Computed values

formula & system & method & remark & nuclear quadrupole coupling constant C_Q of ²H [MHz] & asymmetry parameter of the nuclear quadrupole interaction \\
\hline
InGaZnO4 in a low-density amorphous state at 4.75 g/cm³ & H atom (neighbours Ga at 1.69 Å (which has 3 O), In at 2.12 Å (5 O); nearest O at 2.64 and 2.79 Å) at an O vacancy holding two H (charge +2; as one H on metal and a hydroxyl; the missing O was bonded to 2 In, 1 Ga and 1 Zn; nearest metals Ga at 1.9 Å, In at 2.2 Å, In at 2.6 Å, Zn at 2.6 Å and Zn at 3.5 Å) & r2SCAN meta-GGA & such values missed their lab check, which had only other elements; a learned potential made the glass & 0.044 & 0.53 \\